First-principles data

Formula, Theory, Remark, Result
CdBr₂(0001) [4H polytype]/La₂O₂S(0001) heterostructure, r2SCAN+rVV10 with HSE06 band edges, -, valence band step from La₂O₂S to CdBr₂ -2.47 eV; conduction band step from La₂O₂S to CdBr₂ -2.66 eV
"Fm-3m LiF(100) on P4/nmm PrOI(001), fit 2", r2SCAN+rVV10 with HSE06 band edges, 4f levels left out, valence band step from PrOI to LiF -2.84 eV; conduction band step from PrOI to LiF 4.69 eV
P-3m1 Ba5Ta4O15(0001) on P-3m1 Ba5Nb4O15(0001), r2SCAN+rVV10 with HSE06 band edges, -, valence band step from Ba₅Nb₄O₁₅ to Ba₅Ta₄O₁₅ -0.0624 eV; conduction band step from Ba₅Nb₄O₁₅ to Ba₅Ta₄O₁₅ 0.185 eV
"P-3m1 ZrS2(0001) on C2/m AlNbO4(20-1), fit 2", r2SCAN+rVV10 with HSE06 band edges, -, valence band step from AlNbO₄ to ZrS₂ 0.0450 eV; conduction band step from AlNbO₄ to ZrS₂ -3.40 eV
"cubic CdS(110)/KMnF₃(110) heterostructure, fit 2", r2SCAN+rVV10 with HSE06 band edges, -, valence band step from KMnF₃ to CdS 0.336 eV; conduction band step from KMnF₃ to CdS -2.63 eV
P-3m1 CaZn2As2(10-11) on P63mc ZnO(10-10), r2SCAN+rVV10 with HSE06 band edges, -, valence band step from ZnO to CaZn₂As₂ 2.55 eV; conduction band step from ZnO to CaZn₂As₂ 1.24 eV
"NaTlO₂(101̄4)/trigonal SiO₂(101̄1) heterostructure, fit 2", r2SCAN+rVV10 with HSE06 band edges, -, valence band step from SiO₂ to NaTlO₂ 1.09 eV; conduction band step from SiO₂ to NaTlO₂ -4.94 eV
WS₂(0001)/MoSe₂(0001) heterostructure, r2SCAN+rVV10 with HSE06 band edges, -, valence band step from MoSe₂ to WS₂ -0.256 eV; conduction band step from MoSe₂ to WS₂ -0.153 eV
Fm-3m KBr(100) on I-42d AgAlTe2(101), r2SCAN+rVV10 with HSE06 band edges, -, valence band step from AgAlTe₂ to KBr -2.45 eV; conduction band step from AgAlTe₂ to KBr 1.11 eV
BaF₂(110)/AlSb(110) heterostructure, r2SCAN+rVV10 with HSE06 band edges, -, valence band step from AlSb to BaF₂ -5.98 eV; conduction band step from AlSb to BaF₂ 1.30 eV
CaTiO₃(100)/InTaO₄(110) heterostructure, r2SCAN+rVV10 with HSE06 band edges, -, valence band step from InTaO₄ to CaTiO₃ 0.475 eV; conduction band step from InTaO₄ to CaTiO₃ -0.958 eV
P63mc GaN(10-10) on P-3m1 MgAl2C2(10-11), r2SCAN+rVV10 with HSE06 band edges, -, valence band step from MgAl₂C₂ to GaN -1.80 eV; conduction band step from MgAl₂C₂ to GaN -1.13 eV